DFT results

According to r2SCAN+rVV10, RbNa2ScCl6 in C2 has a me* along b of 8.8 m₀, an effective electron mass at 3° to the a direction of 9.1 m₀ and an effective mass of electrons at an angle of 3° to the normal of the ab plane of 48 m₀.
According to r2SCAN+U, Ca2TiTaO6 in P2_1/m has a conduction-band effective mass along the [101] axis of 0.60 m₀ and a me* along b of 0.62 m₀.
At the r2SCAN+rVV10 level, VMo2Se2S4 in P3m1 shows a mn* parallel to the (001) plane of 0.50 m₀.
At the r2SCAN+rVV10 level, TlSnBr3 in R3c shows a mn* parallel to the (001) plane of 0.78 m₀ and an electron mass parallel to the c-axis of 0.96 m₀.
At the r2SCAN level, Al3Pu(BO3)4 in C2 shows a me* along b of 28 m₀ and an effective mass of electrons at an angle of 2° to the normal of the ab plane of 32 m₀.
According to r2SCAN+rVV10, C15H22AlNO in P-1 has an effective mass of electrons at an angle of 7° to the normal of the ab plane of 1.5 m₀, a mn* at 4° to the bc-plane normal of 2.1 m₀ and an electron effective mass at 2° from the b axis of 16 m₀.
At the r2SCAN level, Ta2O5 in Cmcm shows an electron effective mass me* along the a direction of 0.47 m₀, an electron mass parallel to the c-axis of 2.7 m₀ and a me* along b of 4.5 m₀.
According to r2SCAN+U, Sr3Nb2VO9 in P-3m1 has a mn* parallel to the (001) plane of 0.70 m₀ and an electron mass parallel to the c-axis of 0.72 m₀.
According to r2SCAN, LaSbF8 in P21/m has an electron mass 11° off the [10−1] direction of 0.95 m₀, a me* along b of 0.96 m₀ and an electron mass 18° off the [101] direction of 1.4 m₀.
According to r2SCAN, CaSnTeO6 in P312 has a mn* parallel to the (001) plane of 0.40 m₀ and an electron mass parallel to the c-axis of 0.55 m₀.
According to r2SCAN+U, Sr3V2O6 in P-1 has an electron mass 12° off the [111] direction of 4.2 m₀ and a me* at 22° from c of 18 m₀.
At the r2SCAN level, Rb3Ag2F9 in P-3m1 shows a mn* parallel to the (001) plane of 1.6 m₀ and an electron mass parallel to the c-axis of 14 m₀.
At the r2SCAN+rVV10 level, Tl2CdSiTe4 in I-42m shows a mn* parallel to the (001) plane of 0.43 m₀ and an electron mass parallel to the c-axis of 0.90 m₀.
According to r2SCAN, Ca4YO(BO3)3 in Cm has a me* at 6° from c of 0.47 m₀, a me* along b of 0.77 m₀ and a mn* at 6° to the bc-plane normal of 1.2 m₀.
At the r2SCAN level, SrSnF6 in R-3m shows a mn* parallel to the (001) plane of 0.64 m₀ and an electron mass parallel to the c-axis of 0.55 m₀.
At the r2SCAN level, phenakite-type Be2GeO4 shows a mn* parallel to the (001) plane of 0.52 m₀ and an electron mass parallel to the c-axis of 0.51 m₀.
At the r2SCAN level, AgScS2 in R-3m shows a mn* parallel to the (001) plane of 0.96 m₀ and an electron mass parallel to the c-axis of 0.27 m₀.
At the r2SCAN+rVV10 level, Na3SrEu2BiSb2 in Amm2 shows an electron effective mass me* along the a direction of 0.093 m₀, an electron mass parallel to the c-axis of 0.96 m₀ and a me* along b of 2.6 m₀.
According to r2SCAN+U, MnTi2(PO4)3 in R-3c has an electron mass parallel to the c-axis of 3.7 m₀.
According to r2SCAN, Cs3Pt2O4 in Cmcm has an electron mass parallel to the c-axis of 7.3 m₀, an electron effective mass me* along the a direction of 16 m₀ and a me* along b of 34 m₀.
According to r2SCAN+rVV10, C13H20O3 in P-1 has a me* at 15° from c of 6.6 m₀ and an effective electron mass at 3° to the a direction of 20 m₀.
According to r2SCAN+U, CoPdTeO6 in P-31c has a mn* parallel to the (001) plane of 2.2 m₀ and an electron mass parallel to the c-axis of 4.7 m₀.
According to r2SCAN, BaIrF6 in R-3m has an electron mass parallel to the c-axis of 26 m₀.
At the r2SCAN+rVV10 level, AuInTe2 in P-1 shows an electron mass 16° off the [11−1] direction of 0.13 m₀, an effective electron mass at 23° to the a direction of 0.25 m₀ and an electron mass 9° off the [111] direction of 0.56 m₀.
At the r2SCAN level, TaO(AsO4) in P4/n shows a mn* parallel to the (001) plane of 0.50 m₀ and an electron mass parallel to the c-axis of 4.5 m₀.
According to r2SCAN, LiCmW2O8 in P-1 has an electron mass 24° off the [1−10] direction of 6.6 m₀, an effective mass of electrons at an angle of 15° to the normal of the ab plane of 9.0 m₀ and an electron mass 17° off the [110] direction of 14 m₀.
At the r2SCAN+rVV10 level, C15H13N5O in P-1 shows an electron effective mass me* along the a direction of 4.3 m₀.
According to r2SCAN+rVV10, Tl5AuCl4 in I4/m has a mn* parallel to the (001) plane of 7.3 m₀ and an electron mass parallel to the c-axis of 0.057 m₀.
According to r2SCAN+rVV10, Cs2AgNbS4 in Fddd has an electron effective mass me* along the a direction of 2.2 m₀, a me* along b of 4.9 m₀ and an electron mass parallel to the c-axis of 6.2 m₀.
At the r2SCAN level, Li4Tm3YS8 in R-3m shows a mn* parallel to the (001) plane of 0.48 m₀ and an electron mass parallel to the c-axis of 0.61 m₀.
According to r2SCAN+rVV10, C5H10N3O4P in P-1 has an effective electron mass at 8° to the a direction of 2.3 m₀ and a me* at 15° from the (010) plane normal of 7.8 m₀.
According to r2SCAN+rVV10, FrKNaBi in P-3m1 has a mn* parallel to the (001) plane of 0.089 m₀ and an electron mass parallel to the c-axis of 0.14 m₀.